DFT results

BiSbSSeTe (C2/m)
functional: r²SCAN+rVV10
remark: doubtful: it includes the strain energy of another functional's geometry
mixing energy relative to Sb2SSeTe and Bi2SSeTe in the C2/m structure: -7.357 meV/atom